First-principles data

## Zn diffusion along the coincidence interface between Cu (111) and Ru (0001), heterointerface cell of 13:12 surface cells at 16.1°, Ru lattice strained to fit by -2.7% and -2.7%
r2SCAN results
remark: this method missed its lab check; an idealized interface
E$_{seg}$ relative to the most stable bulk Cu site (negative = bound): -0.13 eV

## Al diffusion along the coincidence interface between Cu (111) and Mo (110), heterointerface cell of 10:8 surface cells at 5.3°, Mo lattice strained to fit by 0.3% and -1.7%
RPBE results
remark: the same calculation in r2SCAN missed its lab check; an idealized interface
E$_{seg}$ relative to the most stable bulk Cu site (negative = bound): -0.29 eV

## diffusion of C along the Cu(111)–TaN(0001) coincidence boundary, with N-terminated WC-type TaN, coincidence-site match of 4:3 surface cells, θ = 30°, TaN strain -0.6%, -0.6%
r2SCAN results
remark: this method missed its lab check; an idealized interface
E$_{seg}$ relative to the most stable bulk Cu site (negative = bound): -0.33 eV

## Zn diffusion along the Σ13 (320)[001] symmetric tilt grain boundary in fcc Cu
PBEsol results
remark: the same calculation in r2SCAN missed its lab check
E$_{seg}$ relative to the most stable bulk Cu site (negative = bound): -0.19 eV

## Pt migration along the coincidence-lattice interface of Cu(111) with Si-terminated 3C-SiC(111), coincidence-site match of 13:9 surface cells, θ = 13.9°, SiC strain -1.4%, -1.4%
r2SCAN results
remark: this method missed its lab check; an idealized interface
E$_{seg}$ relative to the most stable bulk Cu site (negative = bound): -0.50 eV

## Co diffusion along the coincidence interface of Cu(001) with TiN(001), matched at 13:9 surface cells, rotated by 33.7°, TiN strained by 1.5% and 1.5%
RPBE results
remark: the same calculation in r2SCAN missed its lab check; an idealized interface; may depend on the cell's width
E$_{seg}$ relative to the most stable bulk Cu site (negative = bound): -0.48 eV

## Ag diffusion along the coincidence interface of Cu(111) with Ta-terminated trigonal Ta2N(0001), coincidence-site match of 13:9 surface cells, θ = 13.9°, Ta$_{2}$N strain -1.2%, -1.2%
PBEsol results
remark: the same calculation in r2SCAN missed its lab check; an idealized interface
E$_{seg}$ relative to the most stable bulk Cu site (negative = bound): -0.21 eV